{"compound": "monoclinic In4Al4N2As3P3", "space_group": "Cm, No. 8", "method": "DFT (r2SCAN)", "energy relative to the composition-weighted average of In2Al2NAs3 and In2Al2NP3 in their Amm2 forms [meV/atom]": 6.917}